crystal; system; theory; remark; ²H quadrupole coupling constant C_Q [MHz]; quadrupolar asymmetry parameter ηQ
amorphous InGaZnO4 quenched at 270 K/ps; "H atom (neighbours Ga at 1.68 Å (which has 4 O), Zn at 1.97 Å (3 O); nearest O at 2.50 and 2.67 Å) at an O vacancy holding one H (charge -1; as H on metal; the missing O was bonded to 1 In, 1 Ga and 2 Zn; nearest metals Ga at 1.9 Å, In at 2.2 Å, Zn at 2.2 Å, Zn at 2.7 Å and Zn at 3.6 Å)"; r2SCAN; "such values missed their lab check, which had only other elements; a learned potential made the glass; it may ionize in a larger cell; metals trap two of the electrons, and in HSE06 such forms are almost never as stable as charge +1"; 0.050; 0.13